Formula  Symmetry  Method  Lattice parameter a [angstrom]  c lattice constant [angstrom]  Theoretical density [g/cm3]  Mean NN distance [angstrom]  Minimum interatomic distance [angstrom]
trigonal BaZnOS  P3m1, no. 156  DFT-HSE06  4.022  6.149  4.834  2.197  1.906